Calculated properties

Within DFT (r2SCAN), La1 Ru1 Si2 [P2₁/m, no. 11] (remark: without LO-TO splitting) is found to have a highest zone-center phonon of 400 cm⁻¹. Within DFT (r2SCAN), Cl4 Hg2 K2 O3 S1 [P2₁/m, no. 11] (remark: has imaginary modes; without LO-TO splitting) is found to have a highest zone-center phonon of 1196 cm⁻¹. Within DFT (r2SCAN), Cu1 Lu1 O2 [P6₃/mmc, no. 194] (remark: without LO-TO splitting) is found to have a highest zone-center phonon of 743 cm⁻¹. α-Zn₃(PO₄)₂ was studied in DFT (r2SCAN) (remark: without LO-TO splitting), where its highest zone-center phonon equals 1176 cm⁻¹.